First-principles data

[PET-OMAD-S+D3(BJ) (machine-learned potential)] NaBiSSe (I41md), -1% biaxial strain in the (110) plane: ΔE vs. the undeformed cell = 1.261 meV/atom, mean biaxial stress (tension positive) = -0.893 GPa
[PET-OMat-S (machine-learned potential)] SnGe3 (P63mc), +3% uniaxial strain along [0001]: ΔE vs. the undeformed cell = 6.835 meV/atom, uniaxial stress σ (positive in tension) = 2.720 GPa
[DFT-PBE] V2GaAlSe8 (C2), +0.75% biaxial strain in the (001) plane (remark: doubtful: it includes the strain energy of another functional's geometry): ΔE vs. the undeformed cell = -3.285 meV/atom
[rigid-ion Morse (force field)] Ti2NiCoO6 (R3), +1% uniaxial strain along [0001]: ΔE vs. the undeformed cell = 0.789 meV/atom, uniaxial stress σ (positive in tension) = 2.391 GPa
[PET-OMAD-S+D3(BJ) (machine-learned potential)] Cd2Mg2SeTe3 (Cm), +1.6% uniaxial strain along [001], other dimensions held: ΔE vs. the undeformed cell = 1.392 meV/atom, uniaxial stress σ (positive in tension) = 0.898 GPa
[PET-MAD-S 1.6 (machine-learned potential)] rutile WO2, +1.6% biaxial strain in the (001) plane: ΔE vs. the undeformed cell = 11.75 meV/atom, mean biaxial stress (tension positive) = 10.53 GPa
[PET-OMat-S (machine-learned potential)] CaWO4 (I41/a), -3% biaxial strain in the (001) plane, other dimensions held: ΔE vs. the undeformed cell = 16.82 meV/atom, mean biaxial stress (tension positive) = -7.246 GPa
[PET-OMat-S (machine-learned potential)] Ga6Fe6Hf (Immm), +3% biaxial strain in the (001) plane: ΔE vs. the undeformed cell = 18.95 meV/atom, mean biaxial stress (tension positive) = 6.947 GPa
[PET-MAD-S 1.6+D3(BJ) (machine-learned potential)] Sb2Se2Te (R-3m), -1% biaxial strain in the (0001) plane: ΔE vs. the undeformed cell = 1.314 meV/atom, mean biaxial stress (tension positive) = -0.755 GPa
[MACE-MPA-0 (machine-learned potential)] Zn2Cd2S3Se (P3m1), +0.5% uniaxial strain along [0001]: ΔE vs. the undeformed cell = 0.159 meV/atom, uniaxial stress σ (positive in tension) = 0.420 GPa
[DFT-PBE] B20 MnSi (P213), +1% biaxial strain in the (001) plane, other dimensions held (remark: doubtful): ΔE vs. the undeformed cell = 3.256 meV/atom
[PET-OMAD-S (machine-learned potential)] galena (PbS) (Fm-3m), +3% uniaxial strain along [110], other dimensions held: ΔE vs. the undeformed cell = 6.003 meV/atom, uniaxial stress σ (positive in tension) = 2.429 GPa
[DFT-PBEsol] ZrHfSc4O10 (Amm2), -1% biaxial strain in the (001) plane: ΔE vs. the undeformed cell = 2.717 meV/atom, mean biaxial stress (tension positive) = -3.037 GPa
[MACE-MPA-0 (machine-learned potential)] SnSi3Ge4 (P3m1), +3.6% biaxial strain in the (0001) plane, other dimensions held: ΔE vs. the undeformed cell = 27.11 meV/atom, mean biaxial stress (tension positive) = 4.679 GPa
[PET-MAD-S 1.6+D3(BJ) (machine-learned potential)] Ba3BPO3 (P63/mmc), -1% biaxial strain in the (0001) plane: ΔE vs. the undeformed cell = 1.837 meV/atom, mean biaxial stress (tension positive) = -1.379 GPa
[DFT-PBE] Na4B2O5 (C2/c), +2% biaxial strain in the (100) plane: ΔE vs. the undeformed cell = 1.768 meV/atom, mean biaxial stress (tension positive) = 1.352 GPa